Computed values

Compound	Symmetry	System	Method	Remark	Result
monoclinic zirconium(IV) oxide	#14	Si–Y defect pair (SiZr–YZr), charge -1, atom: Si with 4 O at 1.64 to 1.70 Å, part of the defect	r2SCAN	-	QTAIM atomic charge of Si in the ground state 3.15 e
α-Al2O3	R-3c	Hf on Al's site next to Si on Al's site, charge 0, atom: Si with 3 O at 1.72 Å, part of the defect	r2SCAN	-	QTAIM atomic charge of Si in the ground state 2.00 e
amorphous Ta2O5 bearing 4.7 OH groups per square nanometer	-	Si atom (in ClH2Si; bonded to 2 H and Cl, and to O of the surface) of reacted SiH2Cl2 (split into ClH2Si (on O) and Cl (on Ta)), coverage 0.79 per nm²	r²SCAN on r²SCAN+rVV10 geometries	one small patch, and a learned potential made the glass; the surface is metastable, as it has a lower form; other products may be lower	Q_Bader of Si (ground state) 2.85 e; QTAIM charge of Si in the presence of the core hole, including the hole's charge 2.37 e; screening electrons gained by the adsorbate with the core hole (Bader count, which overstates charge transfer) 0.29
hydroxylated wurtzite ZnO(10-10) with 3.0 terminal OH, 3.0 bridging OH and 3.0 H2O per nm²	-	Si atom (in C4H12NSi; bonded to 2 H and N, and to O of the surface) of the adsorbed product of the step O-H* + SiH2(NEt2)2 → O-SiH2(NEt2)* + HNEt2, coverage 0.75 per nm²	r²SCAN on r²SCAN+rVV10 geometries	the product may have lower forms	Q_Bader of Si (ground state) 2.89 e; QTAIM charge of Si in the presence of the core hole, including the hole's charge 2.50 e; screening electrons gained by the adsorbate with the core hole (Bader count, which overstates charge transfer) 0.27